Computed values

1. wurtzite-type Ga₀.₆₇Sc₀.₃₃N(0001) capacitor with N-terminated HfN(111) electrodes at zero bias, ferroelectric: 8 cation layers, single domain, ordering: zigzag minority-cation chains, electrodes: rock-salt HfN strained to the ferroelectric, interfaces: abrupt: r2SCAN+rVV10 (remark: not checked against measurements; an electrode reconstructed) out-of-plane polarization Pz of the film's central structure, evaluated at zero field with the nonpolar layered hexagonal phase as the reference 108.3 μC/cm2, electric displacement field (D) at the film midplane 103.4 μC/cm2, perpendicular strain ε⊥ at the centre of the film, measured from bulk with the same in-plane lattice -0.4 %
2. a shorted capacitor of polar (Pca21) ZrO2 (111) between Co(0001) electrodes, 6 cation planes thick, hcp Co strained to fit the film, abrupt single-domain model, polarization counted from cubic fluorite: r2SCAN+rVV10 (remark: not checked against measurements; an electrode reconstructed) zero-field out-of-plane polarisation of the structure at the film centre, referenced to the cubic fluorite phase 32.1 μC/cm2, electric displacement field (D) at the film midplane 32.2 μC/cm2, perpendicular strain ε⊥ at the centre of the film, measured from bulk with the same in-plane lattice 0.0 %